formula; system; theory; remark; relative energy (on-surface hydrogen taken as zero) [eV]
subsurface interstitial H under the stepped Ru(10-15) surface; the most weakly bound atom of an adsorbed layer of 9.9 H atoms/nm² (10 per cell), with the others left on the surface, most stable site up to 2.15 Å deep; RPBE on rescaled rev-vdW-DF2 geometries; the same calculation in rev-vdW-DF2 missed its lab check on pure metals; 0.73